DFT results

Q: What does DFT (PBEsol) give for Mg₂ZnSSe₂ (space group I4̄m2)?
A: The CBM effective mass is 0.17 m_0.

Task: estimate the DFT (PBEsol) result for perovskite MgGeO₃ (space group Pnma).
Answer: CBM effective mass 0.38 m_0

Q: What does GLLB-SC give for CdSnO₂ (space group P4/nmm) (at 3 GPa)?
A: The CBM effective mass is 0.60 m_0.

Task: estimate the DFT (PBEsol) result for ordered CdS₀.₁Se₀.₉ (space group Cm).
Answer: CBM effective mass 0.05 m_0

Task: estimate the GFN1-xTB (tight binding) result for ordered W₀.₇₅Mo₀.₂₅Se₂ (space group Pmm2) (-1.6% uniaxial strain along [100]) (remark: doubtful).
Answer: CBM effective mass 0.62 m_0

Q: What does GLLB-SC give for ordered Sn₀.₂Ge₀.₁Si₀.₇ (space group Cm) (-2% biaxial strain in the (010) plane)?
A: The CBM effective mass is 0.30 m_0.

Task: estimate the DFT (LDA) result for TlI-type SnS (remark: doubtful: the gap is so narrow that the bands may be inverted).
Answer: CBM effective mass 0.20 m_0
In the lab, SnS (Pnma) shows an electron mass of 0.45 m_e (density-of-states, approximate).

Q: What does DFT (PBEsol) give for ordered Mg₀.₅Zn₀.₅SiO₃ (space group R3)?
A: The CBM effective mass is 0.38 m_0.

Q: What does AM05 give for GeZn₃O₄ (space group P3m1)?
A: The CBM effective mass is 0.25 m_0.

Task: estimate the PBE+D3 result for SiO₂ (space group Cc).
Answer: CBM effective mass 0.83 m_0
When SiO2 (amorphous) is measured, the electron mass is 0.5 m_e (film, tunnelling effective mass, thermally grown thin oxide, Fowler-Nordheim tunnelling).

Task: estimate the DFT (PBEsol) result for YCuSe₂ (space group P2₁/c) (-3% biaxial strain in the (100) plane).
Answer: CBM effective mass 0.28 m_0

Q: What does DFT (PBEsol) give for ScNbO4 (space group P-4m2) (remark: doubtful)?
A: The CBM effective mass is 0.61 m_0.

Q: What does AM05 give for Sn₂Zn₃O₅ (space group Imm2)?
A: The CBM effective mass is 0.53 m_0.

Task: estimate the vdW-DF2 result for ordered In₀.₅Ga₁.₅O₃ (space group Cm).
Answer: CBM effective mass 0.16 m_0

Q: What does DFT (r2SCAN) give for YLiOS (space group P3m1)?
A: The CBM effective mass is 0.81 m_0.

Task: estimate the DFT (PBEsol) result for a sheet of WMoSe4 (+2% biaxial strain in its plane).
Answer: CBM effective mass 0.39 m_0

Task: estimate the PBE+D3 result for α-Si₃N₄ (space group P31c).
Answer: CBM effective mass 0.70 m_0
Experiment gives Si3N4 (amorphous) an electron mass of 0.5 m_e (film, approximate value).

Task: estimate the DFT (PBEsol) result for ZrGe2Si3N8 (space group C2).
Answer: CBM effective mass 0.45 m_0

Q: What does WC give for Li₄NCl (space group R3̄m) (-1% biaxial strain in the (0001) plane)?
A: The CBM effective mass is 0.42 m_0.

Task: estimate the DFT (LDA) result for ordered PbZr₀.₅Ti₀.₅O₃ (space group P4mm) (+2.4% biaxial strain in the (001) plane).
Answer: CBM effective mass 0.85 m_0

Task: estimate the DFT (PBE) result for Pb₂SnHfO₆ (space group R3m) (-1.5% uniaxial strain along [11-20]).
Answer: CBM effective mass 0.36 m_0

Task: estimate the DFT (PBE) result for GeF₂ (space group P2₁2₁2₁).
Answer: CBM effective mass 1.21 m_0

Q: What does DFT (PBEsol) give for ordered Si₀.₅Ge₀.₅ (space group P3m1) (remark: doubtful: the gap is so narrow that the bands may be inverted)?
A: The CBM effective mass is 0.25 m_0.

Q: What does LAK give for ordered Mg₀.₂₅Cd₀.₁₂₅Zn₀.₆₂₅O (space group Cm)?
A: The CBM effective mass is 0.26 m_0.

Q: What does DFT (PBE) give for Zr3Si3N8 (space group R3)?
A: The CBM effective mass is 1.09 m_0.

Task: estimate the GLLB-SC result for MgCdTe2 (space group R3m) (+1.5% biaxial strain in the (0001) plane, other dimensions held).
Answer: CBM effective mass 0.14 m_0

Task: estimate the rev-vdW-DF2 result for CrAlO₂Cl₂ (space group Pmm2) (remark: doubtful).
Answer: CBM effective mass 1.88 m_0

Task: estimate the DFT (PBE) result for CdInGaSe₄ (space group I4̄) (-1.5% biaxial strain in the (110) plane).
Answer: CBM effective mass 0.12 m_0

Q: What does PBEsol+D3(BJ) give for ordered In₀.₅Al₀.₅P₀.₅As₀.₅ (space group Pmm2)?
A: The CBM effective mass is 0.10 m_0.

Q: What does DFT (PBE) give for BaTiO₃ (space group C222₁) (+1% uniaxial strain along [001])?
A: The CBM effective mass is 0.88 m_0.
In experiments on unstrained BaTiO3 (P4mm), the electron mass is 6.5 m_e.

Q: What does DFT (PBEsol) give for Ba3Ti2O7 (space group Fmm2)?
A: The CBM effective mass is 0.84 m_0.

Task: estimate the DFT (PBE) result for KSrCO3F (space group P-6m2) (+1.5% uniaxial strain along [0001]).
Answer: CBM effective mass 0.61 m_0